Calculated properties

| Crystal | System | Theory | Largest H–Si–O bond angle [degrees] |
|---|---|---|---|
| gaseous SiH3(OiPr)⁺ | doublet, cation of: isopropoxysilane | ωB97X-D3(BJ) | 104 |